Calculated properties

crystal; symmetry; case; method; remark; volume per atom [Å3/atom]
Ta2Ni0.5Si0.5; I4/mcm; random alloy; r2SCAN; -; 15.8
Gd0.25Y0.75TaO4; C2/c; random alloy; r2SCAN; -; 12.4
Ni₃Si₀.₂₅Ga₀.₇₅; Pm-3m; disordered solid solution; r2SCAN; -; 10.9
MoC₀.₂₃₃P₀.₇₆₇; P-6m2; disordered solid solution; r2SCAN; -; 13.5
CaCuO2; P4/mmm; -; r2SCAN; -; 11.6
Cd₂ZnTe₃; Cc; -; r²SCAN+rVV10; -; 32.3
Hg₂(AsO₄)F; C2/c; -; r2SCAN; -; 15.4
Ru0.5Ti0.5; P63/mmc; random alloy; r2SCAN; The cell didn't keep the structure that is given, since the atoms of one kind of site moved 0.44 Å together, its atoms lie 0.43 Å (rms) from their sites and it was strained by 11%, so its values are those of a distorted form; 14.8